Compound, Space group, System, Functional, Result
Zn2Hg3Se5, Cm, uniaxial [100] strain of +2%, PET-MAD-S 1.6 (machine-learned potential), volume per atom 26.9 Å3/atom
CuRb2Cl3, I4/mmm, -, HSE06 hybrid DFT, theoretical density 2.985 g/cm3; nearest-neighbor distance averaged over all atoms 2.578 angstrom; a 4.695 angstrom; lattice parameter c 17.21 angstrom; avg. NN distance at the Rb site (6 neighbors) 3.301 angstrom